With PBEsol+SOC, we obtain for cubic La1 Pd2 (Fd-3m) a density of states within about 0.2 eV of the Fermi energy of 0.460 states/eV per atom.